First-principles data

crystal, symmetry, system, functional, calculated energy band gap [eV], expt.
wadsleyite (Mg2SiO4), "Imma, #74", -, DFT-HSE06, 6.64, "Mg2SiO4 (forsterite, Pnma): band gap = 8.7 eV (300 K, normal-incidence specular reflectance)"
trigonal Ga2 Ir3 Ti5, "P3m1, #156", with the lattice vectors of Ti5Cu3Ga2, DFT-HSE06, 0.00, -
alpha-MoB, -, -, DFT-HSE06, 0.00, "band gap = 0 eV (α, metallic, no gap)"
Pb4Sn2STe5, P3m1, -, TPSSh, 0.80, -
TiNbCo5Al, Pmm2, -, rSCAN, 0.00, -
rhombohedral H6 Ti1 Zn1, "R-3m, #166", -, MS-B86bl, 0.00, -
orthorhombic Ag1 Pt3, "Pmm2, #25", -, DFT (LDA), 0.00, -
trigonal Mg2 Pb2 S1 Se3, "P3m1, #156", -, DFT-HSE06, 1.75, -
tetragonal B2 C1 Rh2 Y1, "I4/mmm, #139", under an applied pressure of 20 GPa, HSE12, 0.00, -
rhombohedral BaTiO3, -, -, DFT-HSE06, 3.79, "BaTiO3 (tetragonal, P4mm): band gap = 3.2 eV"
Hf2SnS4Se2, P3m1, at 2 GPa, OFR2, 0.66, -
C10H14O4Pt, P-1, "+1% biaxial strain in the (001) plane, other dimensions held", r²SCAN0, 4.52, -